Simulation summary

We ran r2SCAN+U on monoclinic double perovskite FeCoLa$_2$O$_6$ and found that its m$_e$* (DOS) is 1.1 m₀, its conduction-band effective DOS at room temperature is 3e+19 per cm³, its splitting between the lowest CB and the next like-spin CB is 0.09 eV, its exchange splitting between the conduction band minima of the two spin channels is 0.26 eV, its effective mass of holes is 1.1 m₀ and its valence-band density-of-states effective mass is 1.4 m₀.
When Zr3Pd4Bi2Sb2 (I-42m) is calculated with DFT-r2SCAN, the polaronic electron mass is 0.63 m₀.
When Al$_2$ZnY (Cmcm, No. 63) is calculated with DFT-r2SCAN, the mean Bader effective charge Q$_B$ of Zn is -1.88 e.
When PtNi$_5$ (Cm, No. 8) is calculated with r2SCAN+SOC, the anisotropy constant K is 1.27 MJ/m³, the magnetocrystalline anisotropy energy is 0.11 meV per magnetic atom, the anisotropy field B$_a$ is 4.6 T, the magnetic hardness parameter κ is 1.83 and the upper limit of the energy product is 95 kJ/m³.
When V$_{\mathrm{Ca}}$ in Ca$_2$Ge$_3$O$_8$ (C2/m, No. 12) (growth conditions most conducive to defect formation) is calculated with r2SCAN with HSE06 band edges (remark: further charges may be stable), the charge-state +4 formation energy (E$_F$ at the VB maximum) is 1.91 eV, the charge-state +3 formation energy (E$_F$ at the VB maximum) is 1.81 eV and the charge-state +2 formation energy (E$_F$ at the VB maximum) is 2.43 eV.
We ran r2SCAN with HSE06 band edges on La$_{\mathrm{Hg}}$ in CdHgO$_2$ (C2/m, No. 12) (Δμ from equilibrium with the host's decomposition products) (remark: further charges may be stable; The perfect crystal gains by a distortion that a defect or a carrier set off in the larger supercell, so it is probably unstable at 0 K, and these numbers are for the undistorted form) and found that its charge-state +1 formation energy (E$_F$ at the VB maximum) is 1.56 eV.
We ran DFT-r2SCAN on the Mössbauer signal from 197Au nuclei in Au$_2$Y$_6$Se (P2$_1$/c, No. 14) and found that its electric quadrupole splitting at the gold nucleus is 2.52 mm/s, its principal component of the electric field gradient at the gold site is 21.0 ×10²¹ V/m² and its η of the EFG at Au is 0.93.
We ran DFT-r2SCAN on the Mössbauer signal from 193Ir nuclei in IrTaY (Imma, No. 74) and found that its electric quadrupole splitting at the iridium nucleus is -1.41 mm/s, its principal component of the electric field gradient at the iridium site is -8.72 ×10²¹ V/m² and its η of the EFG at Ir is 0.53.
When Al$_4$InNi$_{15}$ (P4/mmm, No. 123) is calculated with r2SCAN+SOC, the anisotropy constant K is 0.010 MJ/m³ and the magnetocrystalline anisotropy energy is 0.0010 meV per magnetic atom.
We ran HSE06+SOC on p-type conduction in GaS (P-6m2, No. 187) and found that its (S²σ/τ)_max at T = 900 K is 30 ×10¹⁰ W/(m K² s).
We ran HSE06+SOC on conduction electrons in GaSr$_3$P$_3$ (Cmce, No. 64) and found that its (S²σ/τ)_max at room temperature is 3.2 ×10¹⁰ W/(m K² s).
When Sb$_{\mathrm{Sn}}$ in SnCdF$_6$ (R-3, No. 148) (growth conditions most conducive to defect formation) is calculated with r2SCAN with HSE06 band edges, the defect formation energy E^f for a mid-gap Fermi level is -1.06 eV.
When Mg$_2$TeSe (I-42d, No. 122) is calculated with r2SCAN+rVV10 and r2SCAN, the effective mass of the hole polaron is 1.7 m₀.
We ran r2SCAN+rVV10 with HSE06 band edges on cubic Li$_2$Se(110) on a cubic CsPbBr$_3$(110) substrate (remark: this method missed its lab check) and found that its CBO (Li$_2$Se − CsPbBr$_3$) is 2.23 eV.
We ran r2SCAN+rVV10 with HSE06 band edges on Pna21 ZnGeN2(100) on 6H SiC(0001)B and found that its VBO (ZnGeN$_2$ − SiC) is -0.08 eV and its CBO (ZnGeN$_2$ − SiC) is 0.27 eV.
When PtNi$_8$Ca$_3$ (R-3m, No. 166) is calculated with DFT-r2SCAN, the principal component of the electric field gradient at the platinum site is -34.1 ×10²¹ V/m² and the η of the EFG at Pt is 0.00.